Calculated properties

1. gas-phase dissociation TiCpBr⁻ → TiBr⁻ + Cp: ωB97M-V//ωB97X-D3(BJ) (remark: not checked against measurements; a ground state's spin is unsure) reaction energy for dissociation at 0 K 3.93 eV
2. bond cleavage in gaseous GeBr2I2⁻ yielding GeBrI2⁻ and a neutral Br atom: ωB97M-V//ωB97X-D3(BJ) (remark: not checked against measurements) reaction energy for dissociation at 0 K 1.59 eV
3. gas-phase dissociation CMe4⁺ → CH2tBu + H⁺, parent molecule: neopentane: ωB97M-V//ωB97X-D3(BJ) (remark: not checked against measurements) reaction energy for dissociation at 0 K 7.88 eV
4. gas-phase cleavage of the parent ion GeBr2I⁺ into the fragment ion GeBr2⁺ and atomic I: ωB97M-V//ωB97X-D3(BJ) (remark: not checked against measurements) reaction energy for dissociation at 0 K 2.45 eV
5. the gas-phase dissociation MgCp(NHMe)⁻ → Mg(NHMe)⁻ + Cp: ωB97M-V//ωB97X-D3(BJ) (remark: not checked against measurements; the ion is at best metastable) reaction energy for dissociation at 0 K 2.41 eV
6. bond cleavage in isolated HfCl3(NiPr2)⁻ giving HfCl3⁻ + NiPr2: ωB97M-V//ωB97X-D3(BJ) (remark: not checked against measurements) reaction energy for dissociation at 0 K 3.60 eV
7. gas-phase fragmentation of the loose ion–neutral complex BH2(NH3)⁻ to H⁻ + BH(NH3): ωB97M-V//ωB97X-D3(BJ) (remark: not checked against measurements; a ground state's spin is unsure) reaction energy for dissociation at 0 K 4.99 eV
8. gas-phase dissociation CoCl2(PMe3)⁺ → CoCl(PMe3) + Cl⁺: ωB97M-V//ωB97X-D3(BJ) (remark: not checked against measurements) reaction energy for dissociation at 0 K 8.36 eV
9. formation of separated Co(CO)(OH2)⁻ and NO from the weakly bound fragment complex Co(CO)(NO)(OH2)⁻ in the gas phase: ωB97M-V//ωB97X-D3(BJ) (remark: not checked against measurements; spin-contaminated; a ground state's spin is unsure) reaction energy for dissociation at 0 K 2.50 eV
10. the gas-phase dissociation TeO(OH)2⁻ → Te(OH)2⁻ + O: ωB97M-V//ωB97X-D3(BJ) (remark: not checked against measurements) reaction energy for dissociation at 0 K 4.21 eV
11. gas-phase dissociation SiH(NHMe)⁻ → SiH⁻ + NHMe: ωB97M-V//ωB97X-D3(BJ) (remark: not checked against measurements; more diffuse functions might bind the anion more; the ion is at best metastable) reaction energy for dissociation at 0 K 3.10 eV
12. bond cleavage in isolated C3F6⁻ giving C2F3⁻ + CF3, parent molecule: hexafluoropropene: ωB97M-V//ωB97X-D3(BJ) (remark: not checked against measurements) reaction energy for dissociation at 0 K 2.65 eV
13. unimolecular decomposition of the isolated Si(SiCl3)Cl cation to SiCl + SiCl3⁺: ωB97M-V//ωB97X-D3(BJ) (remark: not checked against measurements) reaction energy for dissociation at 0 K 1.88 eV
14. the gas-phase dissociation Sn(NEtMe)3⁺ → Sn(NEtMe)2⁺ + NEtMe: ωB97M-V//ωB97X-D3(BJ) (remark: not checked against measurements; the ion is at best metastable) reaction energy for dissociation at 0 K 1.69 eV
15. gas-phase dissociation SiMe2(OtBu)⁻ → SiMe(OtBu)⁻ + CH3: ωB97M-V//ωB97X-D3(BJ) (remark: not checked against measurements) reaction energy for dissociation at 0 K 3.18 eV
16. OH elimination from gaseous BO(OH)⁺ yielding BO⁺: ωB97M-V//ωB97X-D3(BJ) (remark: not checked against measurements) reaction energy for dissociation at 0 K 7.34 eV
17. RuH2Cl⁻(g) → RuHCl(g) + H⁻(g): ωB97M-V//ωB97X-D3(BJ) (remark: not checked against measurements; a ground state's spin is unsure) reaction energy for dissociation at 0 K 4.19 eV
18. Nb⁻ formation from gas-phase NbCl⁻ by chlorine atom loss: ωB97M-V//ωB97X-D3(BJ) (remark: not checked against measurements; a ground state's spin is unsure; an atom's spin-orbit lowering may be too small) reaction energy for dissociation at 0 K 4.85 eV
19. IrO2H2⁻(g) → Ir(O)H2(g) + O⁻(g): ωB97M-V//ωB97X-D3(BJ) (remark: not checked against measurements; unsure, as CCSD(T) disagrees; a ground state's spin is unsure) reaction energy for dissociation at 0 K 4.99 eV
20. gas-phase dissociation SiMe3(acac)⁻ → SiMe3⁻ + acac, acac: acetylacetonato: ωB97M-V//ωB97X-D3(BJ) (remark: not checked against measurements) reaction energy for dissociation at 0 K 3.63 eV
21. cleavage of an isolated Nb(OH)⁺ ion into OH⁺ and a neutral niobium atom: ωB97M-V//ωB97X-D3(BJ) (remark: not checked against measurements) reaction energy for dissociation at 0 K 11.21 eV
22. gas-phase dissociation ZnH(SMe)⁺ → Zn(SMe) + H⁺: ωB97M-V//ωB97X-D3(BJ) (remark: not checked against measurements) reaction energy for dissociation at 0 K 8.05 eV
23. the gas-phase dissociation HC3N⁺ → CHCC + N⁺, parent molecule: cyanoacetylene: ωB97M-V//ωB97X-D3(BJ) (remark: not checked against measurements) reaction energy for dissociation at 0 K 11.52 eV
24. bond cleavage in gaseous TeCl(NH2)⁻ yielding Te(NH2)⁻ and a neutral Cl atom: ωB97M-V//ωB97X-D3(BJ) (remark: not checked against measurements) reaction energy for dissociation at 0 K 2.70 eV
25. gas-phase dissociation Si(vinyl)⁺ → Si⁺ + C2H3: ωB97M-V//ωB97X-D3(BJ) (remark: not checked against measurements) reaction energy for dissociation at 0 K 4.84 eV
26. the gas-phase dissociation ZnHI⁺ → ZnI⁺ + H: ωB97M-V//ωB97X-D3(BJ) (remark: not checked against measurements) reaction energy for dissociation at 0 K 2.06 eV
27. gas-phase dissociation SiCl(NMe2)2⁻ → Si(NMe2)2 + Cl⁻: ωB97M-V//ωB97X-D3(BJ) (remark: not checked against measurements) reaction energy for dissociation at 0 K 0.96 eV
28. the gas-phase dissociation SiF2(NH2)2⁺ → SiF(NH2)2⁺ + F: ωB97M-V//ωB97X-D3(BJ) (remark: not checked against measurements) reaction energy for dissociation at 0 K 3.58 eV
29. RuF(OH)⁻(g) → Ru(OH)(g) + F⁻(g): ωB97M-V//ωB97X-D3(BJ) (remark: not checked against measurements) reaction energy for dissociation at 0 K 3.48 eV
30. gas-phase cleavage of the parent ion IrHF⁺ into the fragment ion IrF⁺ and atomic H: ωB97M-V//ωB97X-D3(BJ) (remark: not checked against measurements) reaction energy for dissociation at 0 K 2.80 eV
31. gas-phase dissociation SnCl2(NMe2)⁺ → SnCl2 + NMe2⁺: ωB97M-V//ωB97X-D3(BJ) (remark: not checked against measurements; a ground state's spin is unsure; the ion is taken intact, though it has a lower isomer) reaction energy for dissociation at 0 K 1.86 eV
32. gas-phase dissociation Ni(EtCp)(OH)⁻ → Ni(OH) + EtCp⁻: ωB97M-V//ωB97X-D3(BJ) (remark: not checked against measurements; the double hybrid and the other functionals disagree) reaction energy for dissociation at 0 K 2.77 eV